Simulation summary

BaSi6 (Cmcm, orthorhombic), neutral vacancy on the Si sublattice (site 2 of 3), 28-atom host supercell by DFT-HSE06 => N(E) within ~0.4 eV of EF 0.197 states/eV per atom
ordered Pt3Ga0.5Al0.5 (P4/mmm, tetragonal) by revTPSS => N(E) within ~0.4 eV of EF 0.564 states/eV per atom
LaAu6Si2 (P4/mmm, tetragonal), neutral native La interstitial, 36-atom host supercell by BEEF-vdW => N(E) within ~0.4 eV of EF 0.362 states/eV per atom
B2 NiAl (Pm-3m) by DFT-r2SCAN => N(E) within ~0.4 eV of EF 0.419 states/eV per atom
IrPtSn4 (P4/mmm, tetragonal), Cu atom occupying an Ir lattice site, 1 out of 4 by DFT-PBEsol (remark: doubtful) => N(E) within ~0.4 eV of EF 0.332 states/eV per atom
Pt8Au (I4/mmm, tetragonal), Pd atom occupying a Pt lattice site (next to 1 Au and 11 Pt), 1 out of 24 by DFT-r2SCAN => N(E) within ~0.4 eV of EF 1.421 states/eV per atom
Mo2AlC (R3m, rhombohedral), B atom occupying a C lattice site, with 14.3% boron by DFT-r2SCAN => N(E) within ~0.4 eV of EF 0.528 states/eV per atom
NbIr (Pmma, orthorhombic), Au atom occupying a Nb lattice site (site 2 of 2), 1 out of 12 by HSEsol => N(E) within ~0.4 eV of EF 0.551 states/eV per atom
TaMo2S3Se3 (Cm, monoclinic) by r²SCAN+SOC => N(E) within ~0.4 eV of EF 0.335 states/eV per atom
BaCu6As2 (P4/mmm, tetragonal) by DFT-r2SCAN => N(E) within ~0.4 eV of EF 0.277 states/eV per atom
Ca3Pt4Ga4 (I-42m, tetragonal), neutral vacancy on the Ca sublattice (site 2 of 2), 33-atom host supercell by LAK => N(E) within ~0.4 eV of EF 0.365 states/eV per atom
C54 TiSi2 (Fddd), In substituting for Si, 1 in 24 by r²SCAN+D3(BJ) => N(E) within ~0.4 eV of EF 0.373 states/eV per atom
KNi2Te2 (Fmmm, orthorhombic) by DFT (LDA) => N(E) within ~0.4 eV of EF 1.006 states/eV per atom
SrPtAs (I41md), Y substituting for Sr, 1 in 10 by TM => N(E) within ~0.4 eV of EF 0.391 states/eV per atom
Ca2Pd6Sn (P-3, trigonal), neutral vacancy on the Pd sublattice, 27-atom host supercell by DFT-HSE06 => N(E) within ~0.4 eV of EF 0.276 states/eV per atom
Pt3Ge2 (Cmcm), As substituting for Ge (7-fold site), 1 in 12 by DFT-r2SCAN => N(E) within ~0.4 eV of EF 0.373 states/eV per atom
YRh4CuGa2 (P4/mmm, tetragonal), Cd atom occupying a Ga lattice site (14-fold site), 1 out of 8 by DFT-r2SCAN => N(E) within ~0.4 eV of EF 0.537 states/eV per atom
Zr4PtGa3 (Pmm2, orthorhombic), Pd atom occupying a Pt lattice site, 1 out of 4 by DFT (LDA) => N(E) within ~0.4 eV of EF 0.758 states/eV per atom
Hf5Co2Au (I4/mcm, tetragonal), Cu atom occupying an Au lattice site, 1 out of 4 by DFT-PBEsol => N(E) within ~0.4 eV of EF 0.995 states/eV per atom
Zr2RhPt3Si4 (P-4m2, tetragonal), W atom occupying a Zr lattice site, 1 out of 8 by DFT-PBEsol => N(E) within ~0.4 eV of EF 0.353 states/eV per atom
Mg2Nb16C9 (Cm), far pair by r²SCAN+rVV10 => N(E) within ~0.4 eV of EF 0.502 states/eV per atom
A15 Ta3Au (Pm-3n, cubic), Zr atom occupying a Ta lattice site, 1 out of 24 by DFT-HSE06 (remark: doubtful: the average over energy may be far from the value at the Fermi level itself, and can even change the other way) => N(E) within ~0.4 eV of EF 0.880 states/eV per atom
ordered PtNi2Al2.5Ga0.5 (I4mm, tetragonal), two dopants in close proximity by MS-PBEl => N(E) within ~0.4 eV of EF 0.401 states/eV per atom
ordered Hf0.5Ti0.5TaSe4 (Cm, monoclinic) by r²SCAN+D3(BJ) => N(E) within ~0.4 eV of EF 0.389 states/eV per atom